Simulation summary

(Mg, Zr) co-doped layered hexagonal GaN with 16.7% Mg and 16.7% Zr on the cation sites, layers held flat, film constrained in plane to the (0001) net of the wurtzite phase, equibiaxial strain +2%, alloy modeled by one Ga32Mg8Zr8N48 SQS by HSE06 on r2SCAN+rVV10 geometries (remark: this method missed its lab check) → calculated VBM–CBM gap (counting any defect levels) 2.38 eV
anatase TiO2 supercell of 16 formula units with 1 Ti replaced by Nd and 1 H added interstitially, most stable configuration found, stress-free, Pm symmetry by DD-PBE0 on r2SCAN+rVV10 geometries (remark: not checked against measurements; 4f levels left out) → calculated VBM–CBM gap 3.53 eV
perovskite BaTiO3:Nd,Al (2 Nd_Ba + 2 Al_Ti per 8 f.u.), single stress-free SQS cell, Cm by DFT-PBEsol (remark: not checked against measurements; 4f levels left out) → calculated VBM–CBM gap 1.97 eV
cubic (zinc blende) Al0.67Sc0.33N with 4.17% cation substitution by Zn and 4.17% anion substitution by O, zero stress, one Al30Sc16Zn2N46O2 special quasirandom structure (SQS) by HSE06 on r2SCAN+rVV10 geometries (remark: this method missed its lab check) → calculated VBM–CBM gap (counting any defect levels) 3.81 eV
KTaO3 with the perovskite structure, (110) film at +2% biaxial strain, space group Cmm2 by DD-PBE0 on r2SCAN+rVV10 geometries (remark: not checked against measurements) → calculated VBM–CBM gap 3.77 eV
orthorhombic antipolar HfO2 (space group No. 61, Pbca) containing holmium on 6.25% of its cation sites and charge-balancing oxygen vacancies on 1.56% of its O sites, zero stress, one Hf30Ho2O63 special quasirandom structure (SQS) by HSE06 on r2SCAN+rVV10 geometries (remark: not checked against measurements; 4f levels left out) → calculated VBM–CBM gap (counting any defect levels) 5.49 eV
Be-Zr co-doped wurtzite GaN with 25% Be and 25% Zr on the cation sites, zero stress, one Ga24Be12Zr12N48 special quasirandom structure (SQS) by DFT-r2SCAN (remark: the same calculation in HSE06 missed its lab check) → calculated VBM–CBM gap (counting any defect levels) 2.49 eV
anatase TiO2 with 2 In for Ti and 1 Mo for Ti in 16 formula units, lowest arrangement found, stress-free, space group C2 by r2SCAN+rVV10 (remark: not checked against measurements) → calculated VBM–CBM gap 2.51 eV
wurtzite GaN with Ca on 25% of the cation sites and Ge on 25% of the cation sites, stress-free, one quasi-random Ga24Ca12Ge12N48 cell, uniform polarization reversal through the layered hexagonal structure by HSE06 on r2SCAN+rVV10 geometries → calculated VBM–CBM gap (at the transition state) 1.59 eV
Zn-Hf co-doped wurtzite Al0.75Sc0.25N with 4.17% Zn and 4.17% Hf on the cation sites, unstressed, one Al32Sc12Hf2Zn2N48 SQS, +P to −P along the lowest unconstrained path located, 48 f.u. switched by HSE06 on r2SCAN+rVV10 geometries → calculated VBM–CBM gap (at the transition state) 4.00 eV
Sc/H co-substituted tetragonal HfO2 of space group P42/nmc, with Sc on 3.12% of cation sites and H on 1.56% of anion sites, zero stress, one Hf31ScO63H special quasirandom structure (SQS) by HSE06 on r2SCAN+rVV10 geometries (remark: not checked against measurements) → calculated VBM–CBM gap (counting any defect levels) 6.05 eV
HfO2 in the antipolar Pbca structure with a cation-site Ce doping level of 12.5%, epitaxial constraint: polar phase (111), biaxial strain +2%, orientation of lowest energy for this phase, 1 SQS, Hf28Ce4O64 by HSE06 on r2SCAN+rVV10 geometries (remark: not checked against measurements) → calculated VBM–CBM gap (counting any defect levels) 3.81 eV
La,Nb:HfO2, orthorhombic Pbcn, 6.25% La + 6.25% Nb on cation sites, epitaxial constraint: polar phase (001), biaxial strain 0%, orientation of lowest energy for this phase, 1 SQS, Hf28La2Nb2O64 by r2SCAN+rVV10 (remark: not checked against measurements) → calculated VBM–CBM gap (counting any defect levels) 3.90 eV
Sr4Sn3O10 [P21/c] by HSE06 on r2SCAN+rVV10 geometries (remark: the Ruddlesden-Popper cell can't hold tilts that may lower it) → calculated VBM–CBM gap 3.97 eV
Ca-doped, O-deficient tetragonal Hf0.25Zr0.75O2 (P42/nmc) with Ca on 6.25% of cation sites and compensating vacancies on 3.12% of O sites, zero stress, one Zr23Hf7Ca2O62 special quasirandom structure (SQS) by DFT-r2SCAN (remark: not checked against measurements; the tetragonal cell is distorted, and is tetragonal only on average) → calculated VBM–CBM gap (counting any defect levels) 4.42 eV
S-substituted polar orthorhombic ZrO2 (Pca2_1) with S on 6.25% of the anion sites, stress-free Zr32O60S4 supercell, uniform polarization switching with interchange of the polar and nonpolar layers by HSE06 on r2SCAN+rVV10 geometries → calculated VBM–CBM gap (at the transition state) 3.55 eV
polar orthorhombic (Pca21) HfO2 with Y on 12.5% of the cation sites and compensating vacancies on 3.12% of the O sites, with the dopants filling adjacent cation planes in turn, normal to the polar phase's b axis, stress-free, Hf28Y4O62 cell by DFT-HSE06 (remark: not checked against measurements) → calculated VBM–CBM gap (counting any defect levels) 5.43 eV
Se-for-anion substituted P42/nmc ZrO2, 1.56% of the anion sites, Zr32O63Se periodic cell, no epitaxial constraint, relaxed lattice by HSE06 on r2SCAN+rVV10 geometries (remark: not checked against measurements) → calculated VBM–CBM gap (counting any defect levels) 4.52 eV
Ca-Zr co-doped wurtzite AlN with 8.33% Ca and 8.33% Zr on the cation sites, (0001) film, biaxial strain ε = 0%, one Al40Ca4Zr4N48 quasirandom cell, lowest-lying unconstrained +P to −P path found, 48 f.u. by HSE06 on r2SCAN+rVV10 geometries → calculated VBM–CBM gap (at the transition state) 3.24 eV
Sr-Si co-doped wurtzite GaN with 25% Sr and 25% Si on the cation sites, zero stress, one Ga24Sr12Si12N48 special quasirandom structure (SQS) by DFT-HSE06 (remark: this method missed its lab check) → calculated VBM–CBM gap (counting any defect levels) 2.02 eV
cell of 16 CaO formula units in the NaCl structure with 8 Sr substituting for Ca, one quasirandom arrangement, vanishing stress tensor, sp. gr. P1 by DFT-PBEsol (remark: not checked against measurements) → calculated VBM–CBM gap 3.27 eV
Hf0.5Zr0.5O2 (polar orthorhombic, No. 29) doped with Mg and W on 6.25% and 6.25% of the cation sites respectively, stress-free cell, one SQS of composition Hf14Zr14Mg2W2O64, uniform +P to -P reversal, polar ↔ spacer layers by HSE06 on r2SCAN+rVV10 geometries (remark: another path to the same state is lower) → calculated VBM–CBM gap (at the transition state) 4.32 eV
Zr-doped wurtzite Zn0.67Mg0.33O with Zr on 4.17% of cation sites and charge-compensating vacancies on 4.17% of cation sites, zero stress, one Zn28Mg16Zr2O48 special quasirandom structure (SQS) by HSE06 on r2SCAN+rVV10 geometries (remark: this method missed its lab check) → calculated VBM–CBM gap (counting any defect levels) 3.31 eV
monoclinic (P21/c) HfO2 with V on 12.5% of the cation sites and N on 6.25% of the anion sites, stress-free, one quasi-random Hf28V4O60N4 cell by DFT-HSE06 (remark: not checked against measurements) → calculated VBM–CBM gap (counting any defect levels) 3.60 eV